PET-MAD-S 1.6 (machine-learned potential) gives K-site Sr in K2AgCuTe2 (space group P-6m2, no. 187) (substituted fraction x = 1/8) a substitutional energy of -0.76 eV.
r2SCAN+D3(BJ) gives N substituting for S (site 4 of 4) in TaWV2S8 (space group P-6m2) (1 in 24) a D(E) averaged from about 0.4 eV below to about 0.4 eV above E_F of 0.261 states/eV per atom, a spin polarization near E_F of -18.44 %, a M_tot per cell of 8.024 μB and a maximum local spin moment of 1.090 μB.
DFT (PBEsol) predicts that a neutral vanadium-site vacancy (site 2 of 2) in V4AuCuC2 (space group P-6m2, no. 187) (32 atoms per supercell, pure elements as reference) has a ΔE_f of 4.00 eV.
HSE06 hybrid DFT predicts that N-site O in Ti4N (space group Cmmm, no. 65) (substituted fraction x = 1/6) has a D(E) averaged from about 0.4 eV below to about 0.4 eV above E_F of 0.389 states/eV per atom.
DFT (PBEsol) predicts that RbCl3(100) (space group P-1, no. 2) (slab thickness = 22.0 Å) has a CBM depth below vacuum of 4.47 eV.
HLE17 predicts that Ir-site Zn in A15 Nb3Ir (substituted fraction x = 1/8) has a D(E) averaged from about 0.4 eV below to about 0.4 eV above E_F of 0.959 states/eV per atom.
r2SCAN meta-GGA predicts that Cu-site Pd (site 1 of 3) in AuCu6Sn5 (space group P-6m2, no. 187) (substituted fraction x = 1/18) has a unit-cell parameter a of 4.082 angstrom, a c lattice constant of 15.24 angstrom, a ⟨d_NN⟩ (dopant site, 8-fold coordination) of 2.696 angstrom and a volumetric strain based on volume per atom of 0.618 %.
r2SCAN meta-GGA predicts that ordered Cu2HfSe2.5S0.5 (space group Pm, no. 6) has a calculated electronic band gap of 0.63 eV.
r2SCAN meta-GGA predicts that Se-site S (site 3 of 4) in MgPb2Se3 (space group P-3m1, no. 164) (substituted fraction x = 1/18) has a substitutional energy of -0.06 eV.
MACE-MPA-0 (machine-learned potential) gives Sr4Ir2Cd3In (space group Cm) a formation energy per atom of -0.31 eV/atom.
MACE-MPA-0 (machine-learned potential) gives SrMgZn (space group P-6m2, no. 187) a mean atomic volume of 29.3 Å^3/atom.
r2SCAN meta-GGA gives Hf6Al2N(111) (space group Fm-3m, no. 225) (slab thickness = 10.0 Å) a surface energy of 1.99 J m-2.